Computed values

HSE06 hybrid DFT gives a germanium vacancy (V_Ge) in the vicinity of the Ge(001)-HfO$_{2}$ interface (site coordinated to 4 Ge in the Ge layer, 1.8 Å below its upper (001) interface with HfO$_{2}$ (interface 1)) (remark: one site in one model; a metastable level; includes a wider rearrangement of the stack; not converged with the cell's size; this method missed its lab check) a vertical (Franck–Condon) transition level from charge state -1 to -2, above E$_{V}$ of Ge of 0.83 eV, a reorganisation energy released in charge state -2 after vertical charge transition from -1 of 0.48 eV, a vertical (Franck–Condon) transition level from charge state -2 to -1, above E$_{V}$ of Ge of 0.15 eV, a reorganisation energy released in charge state -1 after vertical charge transition from -2 of 0.20 eV and an offset ΔQ of the potential energy minima in the configuration coordinate diagram, -1/-2 of 4.4 amu^½ Å.
HSE06 hybrid DFT gives a Ge vacancy near the interface of GeO2 on Ge(001) (8.4 Å into the Ge from interface 2, at a site bonded to 4 Ge) (remark: one site in one model; not converged with the cell's size; this method missed its lab check) a vertical (Franck–Condon) transition level from charge state 0 to -1, above E$_{V}$ of Ge of 0.12 eV, a reorganisation energy released in charge state -1 after vertical charge transition from 0 of 0.09 eV, a vertical (Franck–Condon) transition level from charge state -1 to 0, above E$_{V}$ of Ge of -0.07 eV, a reorganisation energy released in charge state 0 after vertical charge transition from -1 of 0.10 eV and an offset ΔQ of the potential energy minima in the configuration coordinate diagram, 0/-1 of 2.8 amu^½ Å.